DFT results

Task: estimate the DFT-PBEsol result for GaSb4As5 [Cm, No. 8].
Answer: direction-averaged hole mass m_h (harmonic mean) 0.346 m_0

Q: What does DFT-r2SCAN give for LiScI4 [P2/m, No. 10] (remark: doubtful)?
A: The direction-averaged hole mass m_h (harmonic mean) is 0.956 m_0.

Q: What does DFT (LDA) give for ordered Sc0.8Ga0.2N [I4/m, No. 87]?
A: The direction-averaged hole mass m_h (harmonic mean) is 0.388 m_0.

Q: What does TASK give for Au2Al2SeS3 [Cm, No. 8] (remark: doubtful)?
A: The direction-averaged hole mass m_h (harmonic mean) is 0.605 m_0.

Task: estimate the DFT-r2SCAN result for ScAl4N5 [I-4m2] (remark: doubtful).
Answer: direction-averaged hole mass m_h (harmonic mean) 1.310 m_0

Q: What does DFT-PBEsol give for ScCuSnS3 [P21/m]?
A: The direction-averaged hole mass m_h (harmonic mean) is 0.520 m_0, the G_H is 23.00 GPa, the Young's modulus (Voigt–Reuss–Hill average) is 59.83 GPa, the Poisson's ratio ν_H in the Hill approximation is 0.301 and the longitudinal wave speed c_L in a polycrystal is 4.121 km/s.

Task: estimate the DFT-PBEsol result for Zn4SnGeO8 [F-43m, No. 216] (remark: doubtful).
Answer: direction-averaged hole mass m_h (harmonic mean) 2.264 m_0

Task: estimate the DFT-r2SCAN result for Li2InGaSe4 [I-42m, No. 121] (remark: doubtful).
Answer: direction-averaged hole mass m_h (harmonic mean) 0.502 m_0